Simulation summary

When a 2D sheet of InGaSeTe in P3m1 (1 layer) is calculated with LDA (remark: doubtful), the electron affinity is 5.1 eV.